Computed values

Bi<sub>4</sub>PO<sub>4</sub>I (C2/m, No. 12) by r²SCAN -> mean distance from the P site to its 4 nearest neighbours 2.888 Å
Ga<sub>5</sub>In<sub>2</sub>P<sub>2</sub>Sb<sub>5</sub> (Cm, No. 8) by GGA-PBEsol -> mean distance from the P site to its 4 nearest neighbours 2.456 Å
ordered In<sub>0.25</sub>Al<sub>0.25</sub>Ga<sub>0.5</sub>As<sub>0.5</sub>P<sub>0.5</sub> (Pm, No. 6) by GGA-PBEsol -> mean distance from the P site to its 4 nearest neighbours 2.420 Å
ordered In<sub>0.25</sub>Ga<sub>0.5</sub>Al<sub>0.25</sub>P (Pm, No. 6) by GGA-PBEsol -> mean distance from the P site to its 4 nearest neighbours 2.406 Å
In2Ga3AlP6 (Cm) by GGA-PBEsol -> mean distance from the P site to its 4 nearest neighbours 2.422 Å
ordered In<sub>0.4</sub>Ga<sub>0.6</sub>P (C2, No. 5) by GGA-PBE -> mean distance from the P site to its 4 nearest neighbours 2.464 Å